Computed values

Zn2MgLa3 [P4/mmm, No. 123] by r2SCAN meta-GGA → unscreened plasma frequency 3.32 eV, root-mean-square Fermi velocity 3.49 ×10⁵ m/s, ρ_0λ product 18.7 ×10⁻¹⁶ Ω m², lowest plasma frequency ω_p 3.29 eV, Drude plasma energy (maximum over directions) 3.34 eV, ρλ along the most favorable axis 18.0 ×10⁻¹⁶ Ω m²
La3Al9Ge2 [Immm] by r2SCAN meta-GGA → formation energy from the elements -0.37 eV per atom